Computed values

## brannerite-type CdV2O6 in C2/m, interstitial H
HSE06 hybrid DFT results
transition level above valence band (+1/0): 2.06 eV
transition level below conduction band (+1/0): 1.63 eV

## Cd2SeS in P3m1, Li on Cd's site, site 1a at 0 0 0
HSE06 hybrid DFT results
remark: further charges may be stable
transition level above valence band (+1/-1): 0.17 eV
transition level below conduction band (+1/-1): 1.57 eV

## La2(SeO3)3 in No. 62, carbon-for-oxygen substitution (C_O), Wyckoff 8d, x = 0.06, y = 0.66, z = 0.76
HSE06 hybrid DFT results
transition level above valence band (+4/+2): 1.31 eV
transition level below conduction band (+4/+2): 3.74 eV
transition level above valence band (+2/+1): 1.70 eV
transition level below conduction band (+2/+1): 3.35 eV
transition level above valence band (+1/0): 2.24 eV
transition level below conduction band (+1/0): 2.81 eV

## W3Se4S2 in No. 187, sulfur vacancy (V_S)
DD-RSH-CAM results
remark: further charges may be stable; The perfect crystal gains by a distortion that a defect or a carrier set off in another calculation, so it is probably unstable at 0 K, and these numbers are for the undistorted form
transition level above valence band (0/-1): 1.02 eV
transition level below conduction band (0/-1): 0.15 eV